Computed values

With hybrid DFT (HSE06), we obtain for a pair made of Ti replacing Zr and F replacing O in m-zirconia (charge -1, spin 1, on the O site with 3 Zr at a mean 2.09 Å, about C1 symmetry, nucleus: F with 2 Zr at 2.15 to 2.26 Å and 1 Ti at 2.20 Å, part of the defect, 2.2 Å from the atom with the most spin) (remark: in a test radical the isotropic part was over 25% off the all-electron value) an isotropic ¹⁹F hyperfine coupling a of 21.4 MHz and an axial ¹⁹F hyperfine coupling b (A∥ = a + 2b) of -3.75 MHz.
Calculations on a pair made of F replacing O and F replacing O in ordered Hf0.5Zr0.5O2 in #7 (polar orthorhombic phase, Hf and Zr in alternate (001) planes, charge +1, spin 1/2, on the O site with 1 Hf and 2 Zr at a mean 2.11 Å and the O site with 2 Hf and 1 Zr at a mean 2.11 Å, about C1 symmetry, nucleus: F with 2 Zr at 2.18 to 2.30 Å, 1 Hf at 2.23 Å and 1 O at 2.47 Å, part of the defect, 2.18 Å from the atom with the most spin) with DD-PBE0 on HSE06 geometries (remark: this charge is never the stable one) yield an isotropic ¹⁹F hyperfine coupling a of -1.00 MHz, an axial ¹⁹F hyperfine coupling b (A∥ = a + 2b) of 13.3 MHz and a net spin on the atom (in its Voronoi cell) of 0.028 electrons.
Calculations on a pair made of the O interstitial and the F interstitial in zinc blende Si0.5Ge0.5 (an ordered alloy, charge 0, spin 1/2, about Cs symmetry, nucleus: F with 1 Si at 1.69 Å, part of the defect, 4.48 Å from the atom with the most spin) with hybrid DFT (HSE06) (remark: this charge is never the stable one; sensitive to the k-mesh; in a test radical the isotropic part was over 25% off the all-electron value) yield an isotropic ¹⁹F hyperfine coupling a of 23.6 MHz and an axial ¹⁹F hyperfine coupling b (A∥ = a + 2b) of 17.9 MHz.
With DD-PBE0 on HSE06 geometries, we obtain for a pair made of a missing La atom and F replacing O in hexagonal lanthanum oxide (charge -3, spin 1/2, on the O site with 4 La at a mean 2.39 Å, about Cs symmetry, nucleus: F with 3 La at 2.48 to 2.49 Å, part of the defect, 2.48 Å from the atom with the most spin) an isotropic ¹⁹F hyperfine coupling a of 21.2 MHz, an axial ¹⁹F hyperfine coupling b (A∥ = a + 2b) of 26.9 MHz and a net spin on the atom (in its Voronoi cell) of 0.065 electrons.